First-principles data

C10H12O4 in P21 by r2SCAN+rVV10 -> nearest-neighbour C–H distance 1.09 Å, nearest-neighbour C–O distance 1.20 Å, shortest C–C distance 1.50 Å
orthorhombic AlMgLa<sub>2</sub>Se<sub>5</sub> in Cmc2<sub>1</sub> by r2SCAN+rVV10 -> DOS at the Fermi level 0.20 per eV per atom